Simulation summary

PBEsol predicts that Ag₃AsSe₃ in R3c, #161 has a CBM effective mass of 0.38 mₑ. PBEsol gives La2NCl3 in Ibam (+0.5% biaxial strain in the (001) plane) an energy difference ΔE with respect to the unstrained lattice of 0.274 meV per atom and a mean in-plane stress σ_∥ (positive = tensile) of 0.462 GPa. AM05 predicts that NaVPO₅ in C2/c, #15 (spins alternating (001) planes) has a net magnetization of 0.0 Bohr magnetons per atom. rev-vdW-DF2 gives alpha-AuO₂F₆ (at 2 GPa) a D(E) averaged from about 0.2 eV below to about 0.2 eV above E_F of 0.931 states/eV per atom. PBEsol gives inverse trirutile Mn₂TeO₆ in P4₂/mnm, #136 (-1% uniaxial strain along [110]) a length of lattice vector a of 4.539 Å, a c-axis length of 9.116 Å, a ρ of 5.897 g/cm^3, a mean nearest-neighbour (NN) spacing of 1.925 Å, a minimum first-shell distance around Mn of 1.902 Å and a largest Mn–ligand distance in the first coordination shell of 1.948 Å. In the lab, unstrained Mn2TeO6 (trirutile, P42/mnm) shows a = 4.608, c = 9.114 Å (powder, X-ray diffraction) and a density of 5.72 g/cm³ (powder, X-ray density). MS2 predicts that TaNbVN₃ in P3m1, #156 (-1% uniaxial strain along [1-100]) has a D(E) averaged from about 0.2 eV below to about 0.2 eV above E_F of 0.081 states/eV per atom. SevenNet-0 (machine-learned potential) gives CdZn₃O₄ in Cm, #8 a G_H of 31.93 GPa, an E_Hill of 88.09 GPa, a ν_H of 0.379, a speed of sound (longitudinal, polycrystalline) of 5.349 km s⁻¹, a polycrystalline shear wave velocity of 2.359 km s⁻¹ and an elastic Debye temperature θ_D of 333.2 K. r2SCAN+rVV10 predicts that Sc₂Ge₂Te₅ in P3̄m1, #164 (-3% biaxial strain in the (0001) plane, other dimensions held) has a directional harmonic mean hole mass ⟨1/m_h*⟩⁻¹ of 0.340 mₑ, an energy difference ΔE with respect to the unstrained lattice of 18.10 meV per atom and a mean in-plane stress σ_∥ (positive = tensile) of -3.629 GPa.